Simulation summary

We ran transition-state theory on rev-vdW-DF2//r²SCAN+rVV10 on the reaction O-H* + Mo(cht)(CO)3 → O-Mo(CO)3(cht·H)* (Mo(cht)(CO)3 = tricarbonyl(cycloheptatriene)molybdenum) at a full inhibitor layer of trimethoxy(propyl)silane (bound by Si(nPr)(OMe)3 + H* → SiC5H13O2* + CH4O; 2.8 per nm²), less one molecule per cell, on amorphous SiO2 with 4.1 OH per nm² (1.45 nm² cell, gas at 10 Pa) (remark: not checked against measurements; an unconfirmed saddle; one patch of a glass that a learned potential made; the slab has a lower form; with estimated vibrations) and found that its common logarithm of the forward reaction rate coefficient (per second, from the adsorbed state) at 250 °C is -1.0.